First-principles data

Q: What does PBE0-D4//rev-vdW-DF2 give for the sublimation 1/3 In3(C2H6Sb)3(Me)6(s) → InC4H12Sb(g) (C2H6Sb has SMILES [CH3][Sb-][CH3]) (molecular crystal, space group P21/c, 4 formula units per primitive cell) (remark: the same calculation in rev-vdW-DF2 missed its lab check on differences between like compounds)?
A: The static sublimation energy (no vibrations) is 145.0 kJ/mol and the sublimation enthalpy at 298 K is 137.9 kJ/mol.

Task: estimate the rev-vdW-DF2 result for crystalline Co(SiF3)(CO)4 (molecular crystal, space group Cmce, 4 formula units per primitive cell) (remark: this method missed its lab check on differences between like compounds; this functional's sublimation energies depend on the pseudopotentials).
Answer: static sublimation energy (no vibrations) 64.3 kJ/mol, sublimation enthalpy at 298 K 59.6 kJ/mol, energy to separate the crystal into unrelaxed molecules 66.5 kJ/mol and energy change of a free molecule on relaxing from its shape in the crystal -2.1 kJ/mol

Q: What does PBE0-D4//rev-vdW-DF2 give for the sublimation of crystalline Mo2(O2CCF3)4 as intact molecules (molecular crystal, space group P-1, 1 formula unit per primitive cell) (remark: the same calculation in rev-vdW-DF2 missed its lab check on differences between like compounds)?
A: The static sublimation energy (no vibrations) is 124.7 kJ/mol, the sublimation enthalpy at 298 K is 118.2 kJ/mol and the D4 dispersion part of the static sublimation energy is 122.4 kJ/mol.

Q: What does r²SCAN-D4//rev-vdW-DF2 give for crystalline GeBr4 (molecular crystal, space group P21/c, 4 formula units per primitive cell) (remark: the same calculation in rev-vdW-DF2 missed its lab check on differences between like compounds)?
A: The static sublimation energy (no vibrations) is 53.7 kJ/mol, the sublimation enthalpy at 298 K is 48.8 kJ/mol and the D4 dispersion part of the static sublimation energy is 35.3 kJ/mol.

Q: What does rev-vdW-DF2 give for solid Al(C4H10NO)(tBu)2 (C4H10NO has SMILES CNCCC[O-]) (molecular crystal, space group Pbcn, 8 formula units per primitive cell, hypothetical packing copied from the Ga analogue) (remark: this method missed its lab check on differences between like compounds; this functional's sublimation energies depend on the pseudopotentials)?
A: The static sublimation energy (no vibrations) is 117.3 kJ/mol, the sublimation enthalpy at 298 K (estimated as the static energy minus 2RT) is 112.3 kJ/mol, the energy to separate the crystal into unrelaxed molecules is 129.5 kJ/mol and the energy change of a free molecule on relaxing from its shape in the crystal is -12.2 kJ/mol.

Q: What does rev-vdW-DF2 give for crystalline Si2I6 (molecular crystal, space group R-3, 1 formula unit per primitive cell) (remark: this method missed its lab check on differences between like compounds; this functional's sublimation energies depend on the pseudopotentials)?
A: The static sublimation energy (no vibrations) is 119.0 kJ/mol, the sublimation enthalpy at 298 K is 114.1 kJ/mol, the energy to separate the crystal into unrelaxed molecules is 119.9 kJ/mol and the energy change of a free molecule on relaxing from its shape in the crystal is -0.9 kJ/mol.

Q: What does PBE0-D4//rev-vdW-DF2 give for the sublimation Al2(NiPr2)2H4(s) → Al2(NiPr2)2H4(g) (molecular crystal, space group C2/c, 2 formula units per primitive cell) (remark: the same calculation in rev-vdW-DF2 missed its lab check on differences between like compounds)?
A: The static sublimation energy (no vibrations) is 101.7 kJ/mol, the sublimation enthalpy at 298 K is 98.5 kJ/mol and the D4 dispersion part of the static sublimation energy is 105.6 kJ/mol.

Task: estimate the r²SCAN-D4//rev-vdW-DF2 result for solid In(tBu)3 (molecular crystal, space group P21/c, 4 formula units per primitive cell) (remark: the same calculation in rev-vdW-DF2 missed its lab check on differences between like compounds).
Answer: static sublimation energy (no vibrations) 86.8 kJ/mol, sublimation enthalpy at 298 K (estimated as the static energy minus 2RT) 81.8 kJ/mol and D4 dispersion part of the static sublimation energy 57.4 kJ/mol

Task: estimate the PBE0-D4//rev-vdW-DF2 result for solid Zr(C7H7)2Cl2 (C7H7 has SMILES C=Cc1cc[cH-]c1) (molecular crystal, space group C2/c, 2 formula units per primitive cell) (remark: the same calculation in rev-vdW-DF2 missed its lab check on differences between like compounds).
Answer: static sublimation energy (no vibrations) 119.0 kJ/mol, sublimation enthalpy at 298 K 114.3 kJ/mol and D4 dispersion part of the static sublimation energy 111.0 kJ/mol

Task: estimate the r²SCAN+rVV10//rev-vdW-DF2 result for the sublimation 1/2 Ti2(C6H18N4Si)2(NMe2)4(s) → TiC10H30N6Si(g) (C6H18N4Si has SMILES CN(C)[Si]([N-2])(N(C)C)N(C)C) (molecular crystal, space group P-1, 1 formula unit per primitive cell) (remark: the same calculation in rev-vdW-DF2 missed its lab check on differences between like compounds).
Answer: static sublimation energy (no vibrations) 328.8 kJ/mol and sublimation enthalpy at 298 K 324.8 kJ/mol

Q: What does PBE0-D4//rev-vdW-DF2 give for solid Al(iPr-amd)2Cl (molecular crystal, space group C2/c, 2 formula units per primitive cell, hypothetical packing copied from the Ga analogue) (remark: the same calculation in rev-vdW-DF2 missed its lab check on differences between like compounds)?
A: The static sublimation energy (no vibrations) is 117.9 kJ/mol, the sublimation enthalpy at 298 K (estimated as the static energy minus 2RT) is 113.0 kJ/mol and the D4 dispersion part of the static sublimation energy is 131.0 kJ/mol.

Q: What does rev-vdW-DF2 give for solid Y(C11H20NO2)3 (C11H20NO2 has SMILES COCCN=C(C)C=C([O-])C(C)(C)C) (molecular crystal, space group P-1, 2 formula units per primitive cell, hypothetical packing copied from the Er analogue) (remark: this method missed its lab check on differences between like compounds; this functional's sublimation energies depend on the pseudopotentials)?
A: The static sublimation energy (no vibrations) is 185.4 kJ/mol, the sublimation enthalpy at 298 K (estimated as the static energy minus 2RT) is 180.4 kJ/mol, the energy to separate the crystal into unrelaxed molecules is 205.2 kJ/mol and the energy change of a free molecule on relaxing from its shape in the crystal is -19.8 kJ/mol.

Q: What does PBE0-D4//rev-vdW-DF2 give for the sublimation of crystalline Ta4Cl16F4 as intact molecules (molecular crystal, space group I-4, 1 formula unit per primitive cell) (remark: the same calculation in rev-vdW-DF2 missed its lab check on differences between like compounds)?
A: The static sublimation energy (no vibrations) is 131.9 kJ/mol, the sublimation enthalpy at 298 K is 126.9 kJ/mol and the D4 dispersion part of the static sublimation energy is 157.5 kJ/mol.

Q: What does r²SCAN+rVV10//rev-vdW-DF2 give for the sublimation Cu3(C5H7N2)3(s) → Cu3(C5H7N2)3(g) (C5H7N2 has SMILES Cc1cc(C)[n-]n1) (molecular crystal, space group P-1, 2 formula units per primitive cell) (remark: the same calculation in rev-vdW-DF2 missed its lab check on differences between like compounds)?
A: The static sublimation energy (no vibrations) is 207.6 kJ/mol and the sublimation enthalpy at 298 K (estimated as the static energy minus 2RT) is 202.6 kJ/mol.

Task: estimate the rev-vdW-DF2 result for solid Ti(C8H16O2S)2 (C8H16O2S has SMILES CC(C)([O-])CSCC(C)(C)[O-]) (molecular crystal, space group C2/c, 2 formula units per primitive cell) (remark: this method missed its lab check on differences between like compounds; this functional's sublimation energies depend on the pseudopotentials).
Answer: static sublimation energy (no vibrations) 135.5 kJ/mol, sublimation enthalpy at 298 K (estimated as the static energy minus 2RT) 130.5 kJ/mol, energy to separate the crystal into unrelaxed molecules 138.5 kJ/mol and energy change of a free molecule on relaxing from its shape in the crystal -3.1 kJ/mol

Q: What does PBE0-D4//rev-vdW-DF2 give for the sublimation 1/2 Zn2(C5H15N2Si)2(Et)2(s) → ZnC7H20N2Si(g) (C5H15N2Si has SMILES CN(C)[N-][Si](C)(C)C) (molecular crystal, space group P-1, 1 formula unit per primitive cell, an ordered model of a disordered crystal) (remark: the same calculation in rev-vdW-DF2 missed its lab check on differences between like compounds)?
A: The static sublimation energy (no vibrations) is 105.9 kJ/mol and the sublimation enthalpy at 298 K (estimated as the static energy minus 2RT) is 101.0 kJ/mol.

Q: What does r²SCAN-D4//rev-vdW-DF2 give for solid Mg(C13H25N2)2 (C13H25N2 has SMILES CC(=CC(C)=NC(C)(C)C)[N-]C(C)(C)C) (molecular crystal, space group P21/c, 4 formula units per primitive cell) (remark: the same calculation in rev-vdW-DF2 missed its lab check on differences between like compounds)?
A: The static sublimation energy (no vibrations) is 131.4 kJ/mol, the sublimation enthalpy at 298 K (estimated as the static energy minus 2RT) is 126.5 kJ/mol and the D4 dispersion part of the static sublimation energy is 93.7 kJ/mol.

Q: What does r²SCAN-D4//rev-vdW-DF2 give for solid Nb(NEt2)5 (molecular crystal, space group P1, 3 formula units per primitive cell) (remark: the same calculation in rev-vdW-DF2 missed its lab check on differences between like compounds)?
A: The static sublimation energy (no vibrations) is 120.9 kJ/mol, the sublimation enthalpy at 298 K (estimated as the static energy minus 2RT) is 116.0 kJ/mol and the D4 dispersion part of the static sublimation energy is 86.0 kJ/mol.

Q: What does rev-vdW-DF2 give for the sublimation Hf2(hmds)2(NMe2)4Cl2(s) → Hf2(hmds)2(NMe2)4Cl2(g) (molecular crystal, space group C2/c, 2 formula units per primitive cell) (remark: this method missed its lab check on differences between like compounds; this functional's sublimation energies depend on the pseudopotentials)?
A: The static sublimation energy (no vibrations) is 171.7 kJ/mol, the sublimation enthalpy at 298 K (estimated as the static energy minus 2RT) is 166.8 kJ/mol, the energy to separate the crystal into unrelaxed molecules is 182.1 kJ/mol and the energy change of a free molecule on relaxing from its shape in the crystal is -10.4 kJ/mol.

Q: What does rev-vdW-DF2 give for the sublimation of crystalline VOF3 as intact molecules (layered structure, space group P21/c, 4 formula units per primitive cell) (remark: this method missed its lab check on differences between like compounds; the volume may be wrong, to judge by measurements; this functional's sublimation energies depend on the pseudopotentials)?
A: The static sublimation energy (no vibrations) is 43.7 kJ/mol and the sublimation enthalpy at 298 K is 39.3 kJ/mol.

Task: estimate the PBE0-D4//rev-vdW-DF2 result for solid Hf(C7H15N2O)4 (C7H15N2O has SMILES CCN(C)C([O-])=NC(C)C) (molecular crystal, space group P21/c, 4 formula units per primitive cell) (remark: the same calculation in rev-vdW-DF2 missed its lab check on differences between like compounds).
Answer: static sublimation energy (no vibrations) 150.5 kJ/mol, sublimation enthalpy at 298 K (estimated as the static energy minus 2RT) 145.5 kJ/mol and D4 dispersion part of the static sublimation energy 166.8 kJ/mol

Task: estimate the r²SCAN-D4//rev-vdW-DF2 result for solid Zr(C5H4Me)2Cl2 (molecular crystal, space group Pnma, 4 formula units per primitive cell, hypothetical packing copied from the Hf analogue) (remark: the same calculation in rev-vdW-DF2 missed its lab check on differences between like compounds).
Answer: static sublimation energy (no vibrations) 107.4 kJ/mol, sublimation enthalpy at 298 K 102.3 kJ/mol and D4 dispersion part of the static sublimation energy 58.4 kJ/mol

Task: estimate the rev-vdW-DF2 result for solid W(C8H10)(CO)3 (C8H10 has SMILES Cc1cccc(C)c1) (molecular crystal, space group P21/m, 2 formula units per primitive cell, hypothetical packing copied from the Cr analogue) (remark: this method missed its lab check on differences between like compounds; this functional's sublimation energies depend on the pseudopotentials).
Answer: static sublimation energy (no vibrations) 113.8 kJ/mol, sublimation enthalpy at 298 K 107.9 kJ/mol, energy to separate the crystal into unrelaxed molecules 117.4 kJ/mol and energy change of a free molecule on relaxing from its shape in the crystal -3.6 kJ/mol

Task: estimate the r²SCAN-D4//rev-vdW-DF2 result for solid Mo(C6H9)(C5H5)(CO)2 (C6H9 has SMILES C1=CCCC[CH-]1) (molecular crystal, space group P21/c, 4 formula units per primitive cell, hypothetical packing copied from the Cr analogue) (remark: the same calculation in rev-vdW-DF2 missed its lab check on differences between like compounds).
Answer: static sublimation energy (no vibrations) 98.3 kJ/mol, sublimation enthalpy at 298 K (estimated as the static energy minus 2RT) 93.4 kJ/mol and D4 dispersion part of the static sublimation energy 59.8 kJ/mol